Crystal; Space group; System; Theory; Result
LaAgSTe; P21/c; +1.6% biaxial strain in the (010) plane; DFT-PBE; "longest distance from La to its first shell of neighbours 3.017 Å; strain normal to the (010) plane -1.322 %"
KLaSi4; Pmmm, No. 47; -; DFT-PBE; longest distance from La to its first shell of neighbours 3.375 Å
LiLaPbP2; Pmmm, No. 47; -0.75% [100] uniaxial strain; DFT-PBE; "longest distance from La to its first shell of neighbours 3.127 Å; mean transverse strain 0.120 %"
orthorhombic LaScO3; Pnma, No. 62; under biaxial strain of -2.4% in the (001) plane; DFT-PBE; "longest distance from La to its first shell of neighbours 2.875 Å; strain normal to the (001) plane 1.899 %"
La2Ti2O7; Cmc21; -1.5% biaxial strain in the (001) plane; DFT-PBE; "longest distance from La to its first shell of neighbours 2.800 Å; strain normal to the (001) plane 2.284 %"
LaNiZn2; Cmmm, No. 65; -; DFT-PBEsol; longest distance from La to its first shell of neighbours 3.382 Å
LaY5O9; Cm, No. 8; under biaxial strain of +0.8% in the (001) plane; DFT-PBE; "longest distance from La to its first shell of neighbours 2.838 Å; strain normal to the (001) plane -0.494 %"
LaCN2Cl; P21/m; +3% biaxial strain in the (001) plane; DFT-PBEsol; "longest distance from La to its first shell of neighbours 2.679 Å; strain normal to the (001) plane -2.314 %"